Computed values

r2SCAN predicts that the (110) surface of ScAu (Pm-3m) (19.0 Å film) has an electron work function of 3.71 eV. PBEsol predicts that a MgCu5(10-10) slab (#155) (6.5 Å film) has a N(E) within ~0.2 eV of E_F of 0.378 states/eV per atom. BEEF-vdW predicts that La6Rh10Pt2Ga3As9 (#3) (far pair) (remark: doubtful: it includes the strain energy of another functional's geometry) has a defect–defect interaction energy (negative if attractive) of -0.387 eV. PET-OMat-S (machine-learned potential) predicts that HfTa3WC5 (I4mm) has a V/N of 11.3 Å³ per atom. PBEsol+DMFT predicts that a Cu4MnSe4(001) slab (#121) (22.2 Å film) has a largest local d moment surviving at long times in the paramagnet of 3.796 μB and a largest instantaneous d-shell moment m_inst of 3.934 μB. PBEsol gives a Fr4HfTe4(110) slab (#121) (16.4 Å film) a VBM depth below vacuum of 4.01 eV. r2SCAN gives a Ca3Al2Si2(010) slab (#71) (6.7 Å film) a N(E) within ~0.2 eV of E_F of 0.520 states/eV per atom. HSE06 gives an Au7Cu2(10-10) slab (#189) (20.0 Å film) a N(E) within ~0.2 eV of E_F of 0.259 states/eV per atom. HSE06 gives a K2HgTe2(010) slab (#12) (3.5 Å film) a computed band gap E_g of 2.61 eV. vdW-DF2 predicts that a L12 Pt3Sn(311) slab (#221) (6.0 Å film) has a computed band gap E_g of 0.00 eV. GAM gives LaCoC2 (#76) a computed E_LUMO − E_HOMO of 0.094 eV. BEEF-vdW predicts that an Y3AgAl3Ge2(10-10) slab (#189) (18.1 Å film) has a computed band gap E_g of 0.00 eV. r2SCAN predicts that a neutral nickel-on-iridium antisite defect (Ni_Ir) (next to 12 Ir) in Ir3Ni (#187) (36-atom cell) has an average outward relaxation of the first-neighbor shell around the defect of -0.018 Å and a largest host-atom relaxation distance of 0.022 Å. MACE-MPA-0 (machine-learned potential) predicts that ordered Ta1.5Nb1.5Co2Cu (#139) has a Hill-averaged shear modulus G_H of 50.50 GPa, a Young's modulus E in the Hill approximation of 138.2 GPa, a max. Γ phonon freq. (computed cell) of 200.5 cm⁻¹, a ΔE_mix vs. P4/mmm Ta3Co2Cu and P4/mmm Nb3Co2Cu of -5.022 meV atom⁻¹, a Hill-averaged Poisson ratio of 0.369 and an aggregate compressional wave velocity V_P of 4.631 km s⁻¹. HSE06 gives the (100) surface of Y2Sc5N7 (C2/m) (10.2 Å film) an E_surf of 1.40 J m⁻². r²SCAN+D3(BJ) gives a phosphorus substitutional on nitrogen (P_N) in Ba2NH (#160) (1 in 7) (remark: doubtful: it includes the strain energy of another functional's geometry) a substitutional energy of -0.31 eV.